Calculated properties

* cubic bismuth stannate, (110) plane strained biaxially by -2%: DD-r2SCANH calculated band gap 4.23 eV; vs measured: unstrained Bi2Sn2O7 (phase not stated): optical gap 2.75 eV (Tauc plot, hydrothermal powder, UV-vis diffuse reflectance)
* Cu9In4 in P-43m, at 7.5 gigapascals: MN12-SX calculated band gap 0.00 eV